Calculated properties

Within r²SCAN+SOC, a neutral Ba self-interstitial in hexagonal Cu$_{3}$Pd$_{2}$Ba (P6/mmm) (simulation box of 36 atoms) is found to have a density of states within about 0.4 eV of the Fermi level of 0.308 states/eV per atom.